DFT results

According to DFT (r2SCAN), substitutional iridium on the cobalt site (IrCo) in cobalt zirconium silicide Co2ZrSi2 (I4/mmm, tetragonal) (with 25% iridium) has a lattice constant a of 3.781 Å, a lattice constant c of 9.703 Å, a mean distance from the doped site to its 4 nearest neighbours of 2.327 Å and a change in volume per atom of 4.420 %.